DFT results

Q: What does DFT-r2SCAN give for the titanium rhenium osmium nitride TiRe4OsN2 (R-3m, #166) (non-spin-polarized)?
A: The calculated density is 17.37 g cm⁻³, the cohesive energy per atom is 6.97 eV per atom and the electronic DOS g(E_F) is 0.599 per eV per atom.

Task: estimate the r²SCAN+rVV10 result for Ac3 S3 Sb1 (R3c, #161).
Answer: calculated density 7.43 g cm⁻³, E_hull (compound itself excluded from the hull) 45 meV atom⁻¹ and cohesive energy per atom 5.57 eV per atom

Q: What does r²SCAN+D4 give for GeSe (germanium(II) selenide) (Cmc2_1, #36)?
A: The calculated density is 5.20 g cm⁻³ and the E_hull (compound itself excluded from the hull) is 25 meV atom⁻¹.
Experiment gives GeSe (orthorhombic, Pnma) a density of 5.6 g/cm³ (298 K).

Task: estimate the DFT-PBE result for ZrAs (Fm-3m).
Answer: calculated density 6.75 g cm⁻³, E_hull (compound itself excluded from the hull) 68 meV atom⁻¹, cohesive energy per atom 5.68 eV per atom and electronic DOS g(E_F) 0.53 per eV per atom

Q: What does DFT-r2SCAN give for delafossite LaCuO2?
A: The calculated density is 5.38 g cm⁻³, the E_hull (compound itself excluded from the hull) is 19 meV atom⁻¹ and the cohesive energy per atom is 5.87 eV per atom.

Task: estimate the DFT-r2SCAN result for the lanthanum zirconium nitride LaZrN2 (I4_1/amd, #141).
Answer: calculated density 7.13 g cm⁻³, cohesive energy per atom 6.38 eV per atom and electronic DOS g(E_F) 0.271 per eV per atom

Task: estimate the DFT-r2SCAN result for Ba2MnH7 (Imm2).
Answer: calculated density 4.23 g cm⁻³, E_hull (compound itself excluded from the hull) 19 meV atom⁻¹ and cohesive energy per atom 2.78 eV per atom

Q: What does r²SCAN+rVV10 give for K2Li4O3 (I4/mmm)?
A: The calculated density is 2.54 g cm⁻³, the E_hull (compound itself excluded from the hull) is 28 meV atom⁻¹ and the cohesive energy per atom is 3.59 eV per atom.

Task: estimate the r²SCAN+rVV10 result for Sr2InO3Cl (P4/nmm).
Answer: calculated density 5.15 g cm⁻³, E_hull (compound itself excluded from the hull) 23 meV atom⁻¹ and cohesive energy per atom 4.99 eV per atom

Task: estimate the DFT-PBE result for yuanjiangite (AuSn).
Answer: calculated density 10.97 g cm⁻³, E_hull (compound itself excluded from the hull) -63 meV atom⁻¹, cohesive energy per atom 3.29 eV per atom and electronic DOS g(E_F) 0.34 per eV per atom
In experiments on it, the density is 11.833 g/cm³ (287.8 K, specific gravity of alloy at this composition).

Task: estimate the DFT-PBE result for L12 LiAu3.
Answer: calculated density 14.83 g cm⁻³, E_hull (compound itself excluded from the hull) -96 meV atom⁻¹, cohesive energy per atom 3.06 eV per atom and electronic DOS g(E_F) 0.32 per eV per atom

Q: What does DFT-r2SCAN give for As2 Bi1 O8 Tl1 (I-4, #82)?
A: The calculated density is 7.84 g cm⁻³, the E_hull (compound itself excluded from the hull) is 3 meV atom⁻¹ and the cohesive energy per atom is 4.01 eV per atom.

Task: estimate the DFT (LDA) result for intermetallic Ni2IrGa2 (Immm, #71).
Answer: calculated density 12.34 g cm⁻³ and electronic DOS g(E_F) 0.47 per eV per atom

Task: estimate the DFT-PBE result for intermetallic LaNb3Mo (P4/nmm, #129) (non-spin-polarized).
Answer: calculated density 8.26 g cm⁻³, cohesive energy per atom 6.23 eV per atom and electronic DOS g(E_F) 1.25 per eV per atom

Task: estimate the DFT-r2SCAN result for SrCdSnS4 (I-4).
Answer: calculated density 4.02 g cm⁻³, E_hull (compound itself excluded from the hull) 36 meV atom⁻¹ and cohesive energy per atom 3.69 eV per atom
In experiments on SrCdSnS4 (orthorhombic), the density is 4.128 g/cm³ (calculated from X-ray cell).

Q: What does r²SCAN+rVV10 give for the strontium zinc beryllium fluoride Sr2ZnBeF8 (I-4, #82)?
A: The calculated density is 4.17 g cm⁻³, the E_hull (compound itself excluded from the hull) is 40 meV atom⁻¹ and the cohesive energy per atom is 5.05 eV per atom.

Task: estimate the DFT-r2SCAN result for the yttrium copper carbide YCuC (P4_2/mmc, #131).
Answer: calculated density 5.76 g cm⁻³, E_hull (compound itself excluded from the hull) 96 meV atom⁻¹, cohesive energy per atom 5.48 eV per atom and electronic DOS g(E_F) 0.13 per eV per atom

Task: estimate the DFT-r2SCAN result for the yttrium ruthenium iodide Y2Ru2I (P-6m2, #187).
Answer: calculated density 6.35 g cm⁻³, E_hull (compound itself excluded from the hull) 67 meV atom⁻¹, cohesive energy per atom 5.06 eV per atom and electronic DOS g(E_F) 0.55 per eV per atom

Task: estimate the DFT-r2SCAN result for the strontium zinc phosphide SrZn2P2 (P-3m1, #164).
Answer: calculated density 4.55 g cm⁻³, E_hull (compound itself excluded from the hull) -98 meV atom⁻¹ and cohesive energy per atom 3.14 eV per atom

Task: estimate the DFT-r2SCAN result for Na1 O5 P1 Te1 (P-1, #2).
Answer: calculated density 4.09 g cm⁻³, E_hull (compound itself excluded from the hull) -36 meV atom⁻¹ and cohesive energy per atom 4.55 eV per atom

Task: estimate the DFT-r2SCAN result for Ba3 O9 Te2 (P6_3/mmc, #194).
Answer: calculated density 6.27 g cm⁻³ and cohesive energy per atom 4.74 eV per atom

Task: estimate the DFT-r2SCAN result for Y3CNF2 (P2/m).
Answer: calculated density 5.33 g cm⁻³ and cohesive energy per atom 6.25 eV per atom

Q: What does DFT-r2SCAN give for A15 niobium stannide?
A: The calculated density is 8.85 g cm⁻³, the E_hull (compound itself excluded from the hull) is -69 meV atom⁻¹, the cohesive energy per atom is 5.87 eV per atom and the electronic DOS g(E_F) is 1.38 per eV per atom.
Measurements on it find a density of 8.95 g/cm³ (Cr3Si type).

Task: estimate the DFT-r2SCAN result for benitoite (BaTiSi3O9).
Answer: calculated density 3.66 g cm⁻³, E_hull (compound itself excluded from the hull) -22 meV atom⁻¹ and cohesive energy per atom 6.51 eV per atom
Measurements on BaTiSi3O9 (P-6c2) find a density of 3.6 g/cm³ (benitoite, from specific gravity).

Q: What does vdW-DF3-opt2 give for As4 Cl1 Na1 O6 (Cm, #8)?
A: The calculated density is 3.66 g cm⁻³ and the E_hull (compound itself excluded from the hull) is 36 meV atom⁻¹.

Task: estimate the r²SCAN+D4 result for ThNI (thorium nitride iodide) (P4/nmm, #129).
Answer: calculated density 7.80 g cm⁻³

Q: What does DFT-r2SCAN give for the sodium barium oxide Na4BaO3 (C2/m, #12)?
A: The calculated density is 3.61 g cm⁻³ and the cohesive energy per atom is 3.51 eV per atom.

Q: What does DFT-r2SCAN give for chalcopyrite BeCN2 (I-42d, #122)?
A: The calculated density is 3.34 g cm⁻³, the E_hull (compound itself excluded from the hull) is 130 meV atom⁻¹ and the cohesive energy per atom is 5.71 eV per atom.

Q: What does DFT-PBE give for La2Ru2Ag (I4/mmm)?
A: The calculated density is 7.85 g cm⁻³, the E_hull (compound itself excluded from the hull) is 291 meV atom⁻¹, the cohesive energy per atom is 4.82 eV per atom and the electronic DOS g(E_F) is 1.11 per eV per atom.

Q: What does r²SCAN+rVV10 give for Hg1 K1 S3 Sb1 (P2_1/c, #14)?
A: The calculated density is 4.68 g cm⁻³, the E_hull (compound itself excluded from the hull) is 43 meV atom⁻¹ and the cohesive energy per atom is 2.90 eV per atom.

Q: What does DFT-r2SCAN give for intermetallic ThTl3 (Pm-3m, #221)?
A: The calculated density is 12.65 g cm⁻³, the cohesive energy per atom is 3.28 eV per atom and the electronic DOS g(E_F) is 0.649 per eV per atom.
Measurements on it find a density of 13.11 g/cm³ (L12, 298 K, X-ray powder diffraction).

Task: estimate the DFT-r2SCAN result for Sc2Hf9N12 (R-3m).
Answer: calculated density 11.43 g cm⁻³, E_hull (compound itself excluded from the hull) 103 meV atom⁻¹, cohesive energy per atom 7.21 eV per atom and electronic DOS g(E_F) 0.15 per eV per atom